{"compound": "fluorinated monoclinic HfO2(-111), with 18.3 F per nm²", "system": "Mg atom (bonded to 6 C, and to F of the surface) of intact adsorbed MgCp2, coverage 0.76 per nm²", "method": "HSE06 ΔSCF on r²SCAN+rVV10 geometries", "remark": "not checked against measurements; the surface is metastable, as it has a lower form; partly dissociated, with a bond stretched by over 18%; a bond of the surface opens", "core-level Mg 2p3/2 binding-energy shift (relative to Mg bonded to 10 C in gaseous MgCp2) [eV]": 1.23}
{"compound": "hydroxylated α-cristobalite SiO₂(101) (single silanols, 4.9 OH/nm²)", "system": "Mg atom (bonded to 4 N, and to O of the surface) of intact adsorbed bis(N,N'-diisopropylacetamidinato)magnesium, surface coverage 0.61 nm⁻²", "method": "r²SCAN ΔSCF on r²SCAN+rVV10 geometries", "remark": "not checked against measurements; at best metastable, as a reacted form is lower", "core-level Mg 2p3/2 binding-energy shift (relative to Mg bonded to 4 N in gaseous Mg(iPr-amd)2) [eV]": 0.90, "initial-state part of the Mg 2p3/2 shift (relative to Mg bonded to 4 N in gaseous Mg(iPr-amd)2) [eV]": 1.37, "final-state (screening) part of the Mg 2p3/2 shift (relative to Mg bonded to 4 N in gaseous Mg(iPr-amd)2) [eV]": -0.47}
{"compound": "bare MgO(100)", "system": "surface Mg atom (bonded to 5 O, and to N of the adsorbate; 0.1 Å above the adsorbate-free surface's top heavy atom; one of 2 alike) beside intact adsorbed SiMe2(NMe2)2, coverage 0.71 per nm²", "method": "HSE06 ΔSCF on r²SCAN+rVV10 geometries", "remark": "its lab check passed, but had no case like this", "core-level Mg 2p3/2 binding-energy shift (relative to the substrate's own line) [eV]": 0.55}
{"compound": "pristine p(2×2)-reconstructed Si(100) with buckled dimers", "system": "Mg atom (in C5H5Mg; bonded to 5 C, and to 2 Si of the surface) of the adsorbed product of the step MgCp2 → Mg(C5H5)* + C5H5*, surface coverage 0.85 nm⁻²", "method": "HSE06 ΔSCF on r²SCAN+rVV10 geometries", "remark": "not checked against measurements; the product may have lower forms", "core-level Mg 2p3/2 binding-energy shift (relative to Mg bonded to 10 C in gaseous MgCp2) [eV]": -1.45}